Simulation summary

| Compound | Space group | Case | Functional | Formation energy (charge 0, Fermi level at VBM) [eV] | Formation energy (charge -1, Fermi level at VBM) [eV] |
|---|---|---|---|---|---|
| ordered BeGe₀.₅Si₀.₅P₂ | #82 | C-on-P substitution, in the growth that favours it most | r²SCAN with HSE06 band edges | 2.59 | 2.65 |